Computed values

| Compound | Case | Theory | Remark | Uncorrected oxygen removal energy at the stoichiometric interface with respect to O2 at 0 K [eV per O removed] |
|---|---|---|---|---|
| short-circuited Mo(110)/Pca2_1-ZrO2(001)/Mo(110) heterostructure | 8 cation planes thick, bcc Mo strained to fit the film, abrupt single-domain model, polarization counted from cubic fluorite, with 1 O removed for each outermost cation at its top interface, polarized toward the top interface | PBEsol with a finer k-mesh on r²SCAN+rVV10 geometries | not checked against measurements; an energy is sensitive to the k-mesh; includes any change in the interface's reconstruction | 4.48 |
| short-circuited Ru(0001)/Pca2_1-HfO2(111)/Ru(0001) heterostructure | 6 cation planes thick, hcp Ru strained to fit the film, abrupt single-domain model, polarization counted from cubic fluorite, with 1/2 O removed for each outermost cation at its top interface, polarized away from the top interface | LDA on r²SCAN+rVV10 geometries | not checked against measurements; includes any change in the interface's reconstruction | 4.14 |
| a shorted capacitor of polar (Pca21) Hf0.5Zr0.5O2 (001) between Ta-ended TaN(111) electrodes | 8 cation planes thick, ordered alloy, rock-salt TaN strained to fit the film, abrupt single-domain model, polarization counted from cubic fluorite, with 1/2 O removed for each outermost cation at its top interface, polarized away from the top interface | r²SCAN+rVV10 | not checked against measurements; an electrode reconstructed; an electrode reconstructed in the reference capacitor; includes any change in the interface's reconstruction | 5.27 |
| polar Pca2_1 Hf0.5Zr0.5O2(001) slab between two RuAl(110) electrodes held at the same potential | 8 cation planes thick, ordered alloy, CsCl-type RuAl strained to fit the film, abrupt single-domain model, polarization counted from cubic fluorite, with 1/2 O removed for each outermost cation at its top interface, polarized toward the top interface | RPBE on r²SCAN+rVV10 geometries | not checked against measurements; includes any change in the interface's reconstruction | 3.31 |